First-principles data

formula  space group  system  method  cell volume per atom [Å³/atom]
titanium monosilicide (TiSi)  P4/mmm  -  DFT (r2SCAN)  14.3
AuAlTe2  I-42d  -  SevenNet-l3i5 (machine-learned potential)  31.4
HfMoGe  Pnma  +1% biaxial strain in the (010) plane  SevenNet-0 (machine-learned potential)  17.4
NaCuHgSnS4  I-4  -  DFT (r2SCAN)  23.9